{"formula": "amorphous ternary oxide containing gallium and zinc in a mole ratio of 2 to 1", "case": "Zn atom (bonded to 4 O; 2.50 Å from the defect) at interstitial H (charge -1; as a hydroxyl; nearest metals Ga at 2.5 Å, Zn at 2.5 Å, Zn at 2.5 Å, Ga at 3.0 Å and Ga at 3.0 Å)", "xc": "r²SCAN", "remark": "not checked against measurements; a learned potential made the glass; metals trap two of the electrons; includes a lasting rearrangement of the glass; without the cell's charged background, about 0.2 eV higher per unit of positive charge; with the core hole its sign may differ", "initial-state ΔBE(Zn 1s) vs. the Zn mean in the defect-free film [eV]": -0.17, "initial-state ΔBE(Zn 1s) vs. the same atom without the defect [eV]": -0.20}